Computed values

reaction CO* → C* + O* on Al/Co-terminated CoAl(110) precovered with 6.6 O per nm², slab cell with a surface area of 0.91 nm² by harmonic transition-state theory on RPBE//rev-vdW-DF2 -> log10 of the backward rate constant in s⁻¹ (300 °C, per site at unit coverages) 0.2
reaction HfCp2Cl2* + H* → HfCpCl2* + CpH* on Hf/N-terminated HfN(100) by harmonic transition-state theory on optB88-vdW//rev-vdW-DF2 (remark: the same calculation in rev-vdW-DF2 missed its lab check on barriers; only an estimate, as no saddle converged) -> log10 of the backward rate constant in s⁻¹ (300 °C, per site at unit coverages) -3.1